Simulation summary

r2SCAN+rVV10 predicts that single W atom on Se-deficient freestanding monolayer 1T-HfSe₂, one Se atom removed from the top surface (adatom binding site reached from the lower side) (remark: this method missed its lab check) has a height above the sheet's mid-plane of -1.68 Å.
rev-vdW-DF2 gives SiI4 adsorbed on Si-terminated hexagonal MoSi2(10-11) (remark: this method missed its lab check on binding energies) a harmonic free energy of adsorption at 10 Pa (200 °C) of 0.59 eV, a harmonic free energy of adsorption at 10 Pa (300 °C) of 0.85 eV and a harmonic free energy of adsorption at 10 Pa (400 °C) of 1.11 eV.
hybrid DFT (HSE06) predicts that S-substitutional H in freestanding ML 1T-ZrS₂ (remark: a carrier spreads over the cell; such sites, shapes and spins missed their lab check) has a net spin moment (charge 0) of 1 μB, a distance from the H atom to its nearest neighbour, Zr (charge 0) of 2.29 Å and a Bader charge of the H atom (charge 0) of -0.65 e.
LAK on r2SCAN geometries predicts that a Zn atom (bonded to 3 O; to 4 O without the defect; 2.59 Å from the defect) at an O vacancy holding two H (charge +2; as one H on metal and a hydroxyl; the missing O was bonded to 1 In, 1 Ga and 1 Zn; nearest metals Ga at 1.8 Å, In at 2.1 Å, Zn at 2.6 Å, Ga at 3.1 Å and Zn at 3.8 Å) in InGaZnO₄ (amorphous, low density, 4.75 g/cm³) (remark: such values missed their lab check; a learned potential made the glass) has a quadrupole coupling C_Q of ⁶⁷Zn of 55.6 MHz.
ωB97X-D3(BJ) predicts that the gas-phase protolysis NbF5 + HCl → NbClF4 + HF has a reaction entropy at 298 K and 1 bar of 5.9 J/(mol K) and a zero-point contribution to the reaction enthalpy of 4.3 kJ/mol.
r2SCAN+rVV10 gives a short-circuited Rh(111)/Hf₀.₅Zr₀.₅O₂(111)/Rh(111) capacitor with the film in the ferroelectric Pca2_1 phase (6 cation planes thick, ordered alloy, fcc Rh strained to fit the film, abrupt single-domain model, polarization counted from cubic fluorite, polarized from bottom to top, with one O vacancy just under cation plane 3 from the bottom (by its place in the cubic fluorite), on a site that is fourfold in the bulk, one per 45 Å², neutral cell, planes counted from the interface that the polarization points away from) (remark: not checked against measurements) a mean cation Bader charge in cation plane 1 of 2.58 e, a mean cation Bader charge in cation plane 2 of 2.64 e, a mean cation Bader charge in cation plane 3 of 2.48 e, a mean cation Bader charge in cation plane 4 of 2.67 e, a mean cation Bader charge in cation plane 5 of 2.67 e and a mean cation Bader charge in cation plane 6 of 2.53 e.
DFT (r2SCAN) gives C on the Si site at the Si-terminated CoSi₂(111)/Si-terminated 3C-SiC(111) coincidence interface (one solute per 1.10 nm² of interface, lattice-matched at 9:13 surface cells with a 13.9° twist, mismatch strain of 1.5% and 1.5% taken up by SiC) (remark: not checked against measurements; an idealized interface, with no sites tried inside the SiC; includes a transfer of charge that parted faces wouldn't have) a free-surface segregation energy from a substitutional site in bulk CoSi2 (negative if bound) (solute on the SiC fracture surface) of -1.00 eV.
RPBE//rev-vdW-DF2 predicts that the reaction MoO2(NH2)Cl2* → MoO2(NH2)Cl* + Cl* on Mo/N-terminated β-Mo2N(001) has an activation barrier from the adsorbed reactant of 0.07 eV.
DFT (PBEsol) gives 4-atom Al cluster on the unpassivated (001) surface of β-Mo₂N-type tetragonal W₂N (most stable 3D or vertical isomer) (remark: the surface is metastable, as it has a lower form) a shortest Al-Al distance within the cluster of 2.56 Å, a shortest distance to a surface N atom of 1.99 Å, a net Bader charge on the cluster of 1.95 e, a net Hirshfeld spin moment on the cluster of 0.0 μB and an adhesion energy against the free cluster frozen in this shape (positive if bound) of 10.25 eV.
HSE06 on r2SCAN geometries predicts that an H atom (of a hydroxyl; nearest O at 0.989 and 1.92 Å; its O has Ga at 1.95 Å (which has 4 O), In at 2.40 Å (6 O), In at 2.58 Å (6 O)) at interstitial H (charge -1; as a hydroxyl; nearest metals Ga at 2.4 Å, In at 2.8 Å, In at 3.0 Å, In at 3.1 Å and In at 3.1 Å) in amorphous In-Ga-Zn oxide (In:Ga:Zn = 10:1:1) (remark: such values missed their lab check, which had only other elements; a learned potential made the glass; metals trap two of the electrons, and in HSE06 such forms are almost never as stable as charge +1; includes a lasting rearrangement of the glass) has a quadrupole coupling C_Q of ²H of 0.230 MHz and a field-gradient asymmetry η of 0.10.
r2SCAN molecular dynamics predicts that one impact of a neutral 35 eV Ar atom on clean Cu(111) surface (projectile launched perpendicular to the surface, aimed to miss one top-layer copper atom by 0.71 Å and another by 1.90 Å, 0 K target, depths taken from the highest host atom, negative above it) (remark: one trajectory, not a mean) has a kinetic energy of the slab (at 29.8 fs) of 17.03 eV, a kinetic energy of the slab (at 43 fs) of 17.06 eV, a kinetic energy of the slab (at 69 fs) of 14.52 eV, a kinetic energy of the slab (at 81.4 fs) of 14.93 eV, a kinetic energy of the slab (at 93.6 fs) of 12.02 eV and a kinetic energy of the slab (at 118 fs) of 9.03 eV.
rev-vdW-DF2 gives a layer of adsorbed C5H7O2 on a Mo(111) slab (1.2 nm² cell, acac: acetylacetonate) a work function (3.3 per nm²) of 3.30 eV, a mean Bader charge per adsorbate (3.3 per nm²) of -1.42 e, a work function (4.2 per nm²) of 3.13 eV and a mean Bader charge per adsorbate (4.2 per nm²) of -1.11 e.
harmonic transition-state theory on optB88-vdW//rev-vdW-DF2 predicts that the elementary step CoCl₂* + H* → CoCl* + HCl* on Co/Si-terminated CoSi(100) (remark: the same calculation in rev-vdW-DF2 missed its lab check on barriers) has a log10 of the forward rate constant in s⁻¹ (200 °C, per site at unit coverages) of -3.6, a log10 of the forward rate constant in s⁻¹ (300 °C, per site at unit coverages) of -0.5, a log10 of the forward rate constant in s⁻¹ (400 °C, per site at unit coverages) of 1.7 and a log10 of the backward rate constant in s⁻¹ (300 °C, per site at unit coverages) of 10.4.
DFT (r2SCAN) gives WSi₂ in I4/mmm (C11b phase, under uniaxial compressive stress along [001]) a distance between the Si-Si neighbours that the load stretches most (at 0% compressive strain) of 2.628 Å, a distance between the Si-Si neighbours that the load stretches most (at 0.8% compressive strain) of 2.625 Å, a distance between the Si-Si neighbours that the load stretches most (at 2% compressive strain) of 2.619 Å, a distance between the Si-Si neighbours that the load stretches most (at 4% compressive strain) of 2.614 Å, a distance between the Si-Si neighbours that the load stretches most (at 6% compressive strain) of 2.610 Å and a distance between the Si-Si neighbours that the load stretches most (at 8% compressive strain) of 2.607 Å.
ωB97M-V//r2SCAN+rVV10 predicts that tBuCOOH adsorbed on dried amorphous SiO2, with strained, exposed Si and 1.4 free OH per nm² (associative (non-dissociative) adsorption at 0.69 nm⁻²) (remark: the same calculation in r2SCAN+rVV10 missed its lab check; one small patch, and a learned potential made the glass; the surface is metastable, as it has a lower form; at best metastable, as a reacted form is lower in r2SCAN+rVV10) has an adsorption energy (negative if bound) of -1.66 eV.
a collision-limit estimate on CCSD(T)//PBE0-D3(BJ) gives the gas-phase reaction InMe2(NHtBu) → InMe2 + NHtBu (remark: not checked against measurements) a log10 of an upper bound on the high-pressure rate constant in s⁻¹ (200 °C) of -13.3, a log10 of an upper bound on the high-pressure rate constant in s⁻¹ (300 °C) of -7.4 and a log10 of an upper bound on the high-pressure rate constant in s⁻¹ (400 °C) of -3.3.
ωB97M-V//ωB97X-D3(BJ) gives gaseous BrF4 (name: bromine tetrafluoride) a Br 4p share of the extra electron's orbital in the relaxed anion of 54 %, a F 2p share of the extra electron's orbital in the relaxed anion of 45 % and a root-mean-square radius of the extra electron's orbital in the relaxed anion of 1.6 Å.
DD-RSH-CAM gives Nb on Ge's site in alpha-GeTe in R3m a distance from the Nb atom to its nearest neighbour, Te (charge +1) of 2.86 Å, a displacement of the Nb atom from the lattice site (charge +1) of 0.29 Å, a distance from the Nb atom to its nearest neighbour, Te (charge 0) of 2.86 Å and a displacement of the Nb atom from the lattice site (charge 0) of 0.20 Å.
DFT (r2SCAN) predicts that the Σ7 (41-50)[0001] symmetric tilt grain boundary in hcp Hf (remark: a lower structure may exist; may depend on the cell's size; the boundary is a wide layer) has a radius of the largest interstitial hole, to the nearest nucleus of 2.23 Å.
DFT (r2SCAN) gives Hf at the coincidence interface of Cu(111) with N-terminated TiN(111) (one solute atom per 0.66 nm², matched at 4:3 surface cells, rotated by 30°, TiN strained by -2.4% and -2.4%) (remark: this method missed its lab check; an idealized interface, with no sites tried inside the TiN; the two sides sheared, so it depends on the coverage) a Rice-Wang change in the work of separation per solute atom (negative if embrittling) (solute on the TiN fracture surface) of -1.50 eV and a change in the work of separation per area (solute on the TiN fracture surface) of -0.36 J/m².
DD-r2SCAN + one-dimensional multiphonon theory with HSE06 coupling predicts that Au on Ga's site in zinc-blende GaP in F-43m (net spin 3 μB at charge +1 and 2 μB at charge 0) (remark: the spin is unsure; such values missed their lab check badly, and real capture can be far faster) has a direct multiphonon capture cross-section at 300 K (hole capture at charge 0) of 3.2e-14 cm².
hybrid DFT (HSE06) predicts that a defect pair of interstitial fluorine and an aluminum atom occupying a hafnium lattice site in m-HfO₂ (charge -1, spin 1/2, about C1 symmetry, nucleus: O with 1 O at 2.07 Å, 3 Hf at 2.19 to 2.24 Å and 1 F at 2.36 Å, part of the defect and with the most spin) (remark: this charge is never the stable one) has a principal ¹⁷O hyperfine value (smallest in size) of 42.5 MHz, a principal ¹⁷O hyperfine value (middle in size) of 43.2 MHz, a principal ¹⁷O hyperfine value (largest in size) of -254 MHz and a core-polarization part of the isotropic ¹⁷O hyperfine coupling of 85.9 MHz.
r2SCAN+rVV10 with HSE06 band edges gives interstitial phosphorus in zinc blende GaSb (using elemental reference phases for the atomic chemical potentials) (remark: an unsure finite-size correction; not converged with the cell's size; a lower state may be missing; not checked against measurements) a formation energy with Fermi level in mid gap of 2.60 eV and a most stable charge with Fermi level in mid gap of 0.00 e.
LAK on r2SCAN geometries gives an O atom (bonded to 2 In and 2 Ga; 2.96 Å from the defect) at an O vacancy holding two H (charge +2; as one H on metal and a hydroxyl; the missing O was bonded to 2 In, 1 Ga and 1 Zn; nearest metals Ga at 1.8 Å, In at 2.2 Å, Zn at 2.5 Å, In at 2.5 Å and In at 3.6 Å) in amorphous In-Ga-Zn oxide (In:Ga:Zn = 2:3:1) (remark: such values missed their lab check; a learned potential made the glass) a quadrupole coupling C_Q of ¹⁷O of 3.81 MHz.
DFT (r2SCAN) predicts that magnesium at a substitutional site in diamond cubic Si (total spin moment of 1 μB in the -1 charge state and 0 μB in the -2 charge state) (remark: such energies were too low in their lab check) has a vertical emission energy if radiative (electron capture at charge -1) of 0.06 eV, a vertical photoionization energy (electron release from charge -2) of 0.24 eV, a vertical emission energy if radiative (hole capture at charge -2) of 0.53 eV and a vertical photoionization energy (hole release from charge -1) of 0.72 eV.
hybrid DFT (HSE06) gives an erbium atom occupying a hafnium lattice site in HfZrO₄ in P1̄ (ordered phase of the alloy) (remark: not checked against measurements) a highest stable charge of 1 e and a lowest stable charge of -1 e.
PBEsol + Landauer transport gives interstitial H at the (211) twin boundary in θ-CuAl2 (solute coverage 2.71 atoms/nm²) (remark: the same calculation in r2SCAN missed its lab check on pure metals' clean boundaries; may include another fault beside the boundary; may not be converged) a specific resistance added to the clean boundary's of 0.087 fΩ m², a specific resistance of 0.954 fΩ m², a mean electron reflection probability of 48.5 % and a Landauer conductance per area of 0.5086 ×10¹⁵ S/m².
r2SCAN+rVV10 gives the reaction Si-CH3 + H2 → Si-H + CH4 of one molecule with one Si-CH3 bond in porous organosilica glass (SiCOH) with Me/Si = 2/3 (simulation cell: Si₂₇C₁₈O₄₅H₅₄) (attack on Si bonded to 3 O and 1 C, cleaving one typical 1.84 Å bond to C that carries 3 H and 1 Si, at 111°, 111° and 112° to that bond) (remark: this method missed its lab check on reaction energies; the glass is a bond-switching model) a reaction energy (from the free gas and the empty glass, with the by-product removed to the gas, negative if favourable) of -0.03 eV.
r2SCAN+rVV10 with HSE06 band edges predicts that interstitial Ta in rhombohedral Sb2Te3 in R-3m (remark: an unsure finite-size correction; a lower state may be missing; spin-orbit coupling matters here, and is left out; less sure for a partly filled d or f shell; a charge may not be stable; this method missed its lab check) has a transition level above valence band (0/-1) of 0.39 eV and a transition level below conduction band (0/-1) of 0.04 eV.
DFT (PBEsol) gives monoclinic P21/c Hf₀.₅Zr₀.₅O₂ with 6.25% cation-site Sc doping and 1.56% of O sites vacant for charge compensation (epitaxially strained to the (111) plane of the polar phase at 0% biaxial strain, in its own lowest-energy orientation, single Hf₁₅Zr₁₅Sc₂O₆₃ SQS) (remark: not checked against measurements; the monoclinic phase is strongly distorted) a mean static permittivity (at fixed strain) of 25.2, a static permittivity normal to the film (at fixed strain, with its long axis at about 55° to the film's normal, its twofold axis at about 55° to the film's normal and the normal within its acute angle) of 23.1, a mean optical permittivity of 5.08, a lowest principal static permittivity (at fixed strain) of 17.3, a middle principal static permittivity (at fixed strain) of 24.0 and a highest principal static permittivity (at fixed strain) of 34.2.
hybrid DFT (HSE06) predicts that PtCu₃ in Pm3̄m (r2SCAN-optimized geometry) has a ballistic conductance per area (across the (001) plane) of 0.744 ×10¹⁵ S/m², a ballistic conductance per area (across the (110) plane) of 0.807 ×10¹⁵ S/m² and a ballistic conductance per area (across the (111) plane) of 0.836 ×10¹⁵ S/m².
PBEsol on rescaled r2SCAN geometries gives a free-standing 0.37 nm thick (111) film of TiN in Fm-3m (3 atomic layers, both faces Ti-terminated, 300 K, current along [10-1]) (remark: not checked against measurements) a ballistic conductance per width (Fermi level shifted by -0.2 eV) of 5.01 G₀/nm, a ballistic conductance per width (Fermi level shifted by -0.1 eV) of 4.91 G₀/nm, a ballistic conductance per width (Fermi level shifted by +0.1 eV) of 4.96 G₀/nm and a ballistic conductance per width (Fermi level shifted by +0.2 eV) of 5.02 G₀/nm.